Task: estimate the HSE06-D3//r2SCAN+rVV10 result for WF6 on hydroxylated monoclinic ZrO2(001) with 7.5 bridging OH per nm² (coverage 0.93 per nm², reacted: split into WOF5 (with O from the surface, on Zr) and F (on Zr), 1 W-F bond opened) (remark: not checked against measurements; other products may be lower).
Answer: ΔE_ads, reactive, from the gas phase (exothermic < 0) -2.10 eV

Q: What does r2SCAN+rVV10//rev-vdW-DF2 give for bond cleavage in SiH2Cl2* forming SiH2Cl* + Cl* on Si-terminated tetragonal WSi2(112) after preadsorption of 8.0 Cl atoms nm⁻² (1.24 nm² cell) (remark: the same calculation in rev-vdW-DF2 missed its lab check on clean surfaces' barriers; the layer has a lower arrangement that the search missed; the barrier may be too high, as the path starts above the reactants' lowest state; the surface itself rearranges; counts from the reactant's rearranged layer; the top may be too high, as its layer is in a higher form than the reactant's; may include a further rebuilding of the surface)?
A: The transition-state energy referenced to the vapour-phase reactant is 2.07 eV and the change in transition-state energy from the clean surface, with both energies relative to the gas is 1.89 eV.